Simulation summary

[r²SCAN] Ti2MnIr2PdAl2 [P-4m2]: DOS(EF) (with SOC) = 0.31 per eV per atom